At the LDA level, CLa2Mg2Sb2 in I4/mmm shows an electronic density of states near the Fermi level (within about 0.2 eV) of 0.228 states/eV per atom.

According to WC, zinc molybdenum oxide (ZnMoO4) in I41/a has a calculated min. direct gap of 1.763 eV. As measured, ZnMoO4 (wolframite, P2/c) has a band gap of 3.22 eV.

At the N12 level, BaCaAl4Se4Te4 in C222 shows a calculated min. direct gap of 2.562 eV.

At the SevenNet-0 (machine-learned potential) level, GaB2NSb2 in P3m1 shows an elastic stiffness c44 of 17.56 GPa, a Voigt-Reuss-Hill Poisson ratio ν_VRH of 0.365, a longitudinal wave velocity of the polycrystalline aggregate of 4.237 km/s, an isotropic aggregate V_S of 1.952 km/s and a θ_D from the mean sound velocity of 255.0 K.

According to PBEsol, As2CuU in P4/nmm (under biaxial strain of +0.5% in the (001) plane) (remark: doubtful: differences from other cells or methods may come from unequal k-meshes, smearings or other settings) has a maximum spin magnetic moment on a single atom of 1.831 Bohr magnetons.

According to PBEsol, zinc blende Si0.5Ge0.5 (uniaxially strained by +1% along [001]) has an electron effective mass of 0.27 m_e.

According to PET-OMAD-S (machine-learned potential), BCuHgS4Zn in I-4 has a lowest optical phonon frequency at Γ (imaginary shown as negative) of 52.49 cm^-1.

At the rigid-ion Morse (force field) level, scandium monosilicate (Sc2SiO5) in Pnma (remark: without LO-TO splitting) shows a highest optical phonon frequency at Γ of 1000 cm^-1.

At the PBEsol level, Al5Ni4Ti in P4/mmm (under biaxial strain of -2% in the (001) plane) shows a power reflection coefficient at 589 nm of 52.23 %, a real refractive index (589 nm) of 2.417, an Im(ñ) at 589 nm of 2.926, a real refractive index (193 nm) of 1.671 and an Im(ñ) at 193 nm of 2.330.

At the PBEsol level, rubidium hydroselenide (RbHSe) in P21/m shows a bulk modulus of 12 GPa.

According to r²SCAN, AgAl4Pt2Ru in R-3m has a calculated density of 10.27 g cm⁻³, an average nearest-neighbor distance ⟨d_NN⟩ of 2.590 Å, an a-axis length of 4.301 Å, a length of lattice vector c of 21.42 Å and an average Al-site bond length (8 nearest neighbors) of 2.649 Å.

At the rev-vdW-DF2 level, SSe5Zr3 in Cm (remark: doubtful: the gap is so narrow that the bands may be inverted) shows an electron effective mass of 0.45 m_e.